{"formula": "H loss from adsorbed N2H4 to give NH2NH* and H* on Ir(111) after preadsorption of 1.9 C5H5 per nm²", "case": "A = 1.61 nm²", "xc": "harmonic transition-state theory on optB88-vdW//rev-vdW-DF2", "remark": "the same calculation in rev-vdW-DF2 missed its lab check on clean surfaces' barriers; the layer has a lower arrangement that the search missed", "log10 k_fwd (s⁻¹) at 200 °C": 4.3, "log10 k_fwd (s⁻¹) at 300 °C": 5.6, "log10 k_fwd (s⁻¹) at 400 °C": 6.5, "log10 of the reverse rate coefficient in s⁻¹ per surface site at 300 °C, for unit coverages of the reacting species": 4.7}
{"formula": "reaction Ru(Me-amd)2(CO)2* → Ru(Me-amd)2(CO)* + CO* on Ru(10-15) precovered with 10.6 B per nm²", "case": "1.69 nm² cell, Me-amd: N,N'-dimethylacetamidinate", "xc": "harmonic transition-state theory on optB88-vdW//rev-vdW-DF2", "remark": "the same calculation in rev-vdW-DF2 missed its lab check on clean surfaces' barriers; the surface itself rearranges; a bond is so stretched that an adsorbate may be little more than its pieces; the barrier may be far too high, as the path may not begin at the reactant's lowest pose; the saddle has no imaginary mode on a rigid slab; the search may have missed a lower arrangement of the layer; may be too fast, as any rise to the separated fragments isn't counted", "log10 k_fwd (s⁻¹) at 200 °C": 8.1, "log10 k_fwd (s⁻¹) at 300 °C": 8.9, "log10 k_fwd (s⁻¹) at 400 °C": 9.4}
{"formula": "reaction Mo(PhMe)2* → Mo(PhMe)* + PhMe* on Mo(110) precovered with 9.1 NH per nm²", "case": "A = 1.75 nm²", "xc": "harmonic transition-state theory on rev-vdW-DF2", "remark": "this method missed its lab check on clean surfaces' barriers; the layer has a lower arrangement that the search missed; the path may rise further; only an estimate, as no saddle converged; may be too fast, as any rise to the separated fragments isn't counted", "log10 k_fwd (s⁻¹) at 200 °C": 5.4, "log10 k_fwd (s⁻¹) at 300 °C": 6.7, "log10 k_fwd (s⁻¹) at 400 °C": 7.5}
{"formula": "the reaction NH2N* → NHN* + H* on Rh(100)", "xc": "harmonic transition-state theory on r²SCAN+rVV10//rev-vdW-DF2", "remark": "the same calculation in rev-vdW-DF2 missed its lab check on barriers", "log10 k_fwd (s⁻¹) at 200 °C": 5.6, "log10 k_fwd (s⁻¹) at 300 °C": 6.6, "log10 k_fwd (s⁻¹) at 400 °C": 7.4, "log10 of the reverse rate coefficient in s⁻¹ per surface site at 300 °C, for unit coverages of the reacting species": 0.2}